Simulation summary

With r2SCAN, we obtain for RhBi$_2$S$_4$ (space group C2/m) a mean Bader charge on bismuth atoms of 1.27 e, a mean Bader charge on rhodium atoms of 0.53 e and a mean Bader charge on sulfur atoms of -0.77 e.
Calculations on C$_{12}$H$_{13}$N$_3$O$_4$ (space group Cc) with HSE06 yield a theoretical energy gap of 4.00 eV.
Calculations on Ca2VWO6 (space group I4/m) with r²SCAN+U yield a size of the V NMR quadrupolar coupling C$_Q$ of 8.72 MHz, a highest V NQR frequency of 1.87 MHz, a principal EFG component V$_{zz}$ at the W site of 2.55 ×10²¹ V/m² and a tungsten electric field gradient (EFG) asymmetry parameter of 0.28.
With r2SCAN, we obtain for ZnRh$_3$Sr$_2$ (space group R$\bar{3}$m) an ω$_p$ of 3.08 eV, a square root of the mean-square Fermi velocity of 3.83 ×10⁵ m/s, an interconnect figure of merit ρλ of 21.3 ×10⁻¹⁶ Ω m², a min. plasma freq. of 1.89 eV, a maximum Drude plasma frequency of 3.52 eV and a ρ$_{0λ}$ along the best axis of 16.5 ×10⁻¹⁶ Ω m².
Calculations on SnPtRhNi (space group F$\bar{4}$3m) with r2SCAN yield an avg. spin mag. moment per Ni (own + induced) of 0.34 μB.
Calculations on Ca6Au2N3Cl (space group P-3m1) with r2SCAN yield an energy offset between the first and second valence bands of 0.00 eV.
With r2SCAN, we obtain for RhNiTi$_4$ (space group P4/mmm) a principal EFG component V$_{zz}$ at the Ni site of -1.68 ×10²¹ V/m², a nickel electric field gradient (EFG) asymmetry parameter of 0.00, a size of the Ni NMR quadrupolar coupling C$_Q$ of 6.59 MHz and a highest Ni NQR frequency of 3.30 MHz.
With r2SCAN, we obtain for AgZr$_2$HfN (space group P4/mmm) a resistivity × MFP, worst axis of 15.9 ×10⁻¹⁶ Ω m².
With r2SCAN, we obtain for Hf$_4$C$_2$BiSb (space group P$\bar{6}$m2) a per-atom electron population of the occupied Hf(5d) states of 3.0, a per-atom electron population of the occupied C(2p) states of 3.3, a mean energy of the filled carbon 2p states measured from the Fermi level of -3.85 eV, a per-atom electron population of the occupied Bi(6s) states of 1.7, a mean energy of the filled bismuth 6s states measured from the Fermi level of -11.79 eV and a per-atom electron population of the occupied Bi(6p) states of 3.4.
With r²SCAN+rVV10, we obtain for ZrPdBaSe$_3$ (space group P2$_1$/m) a theoretical energy gap of 0.00 eV.
With r²SCAN+rVV10, we obtain for Na3BiPu2Te6 (space group C2/m) a mean Bader atomic volume of sodium of 10.2 Å^3, a mean Bader atomic volume of bismuth of 26.1 Å^3, a mean Bader atomic volume of plutonium of 23.4 Å^3 and a mean Bader atomic volume of tellurium of 47.7 Å^3.
Calculations on TiCrLaRaO$_6$ (space group F$\bar{4}$3m) with r²SCAN+U yield an electron density-of-states effective mass of 2.2 m_0, a N$_c$ at 300 K of 8e+19 cm⁻³, a CB1–CB2 separation within the CBM spin channel of 0.32 eV, a hole eff. mass of 3.5 m_0, a hole density-of-states effective mass of 4.3 m_0 and a 300 K effective density of valence-band states N$_V$ of 2.3e+20 cm⁻³.
With r²SCAN+U+rVV10, we obtain for NH$_4$FeCl$_3$ (space group P1) a per-atom electron population of the occupied Cl(3p) states of 5.6 and a Cl 3p-band center vs. VBM (occupied states) of -2.82 eV.
With r²SCAN+U, we obtain for Ti2O2(PO4) (space group C2/m) a formation energy relative to the convex hull of 168 meV/atom and a crystal density of 2.14 g/cm³.
Calculations on Zn$_2$Au$_5$Sr (space group Immm) with r2SCAN yield a spectral width of the hyperbolic regime of 0.00 eV and an average interband contribution to Im(ε) in the 800–2500 nm range of 45.
Calculations on CrBi$_{14}$O$_{24}$ (space group P1) with r2SCAN yield a m$_h$* (8° from b) of 5.3 m_0, a m$_h$* (10° from a) of 6.5 m_0 and a m$_h$ at 8° to the (001) plane normal of 8.4 m_0.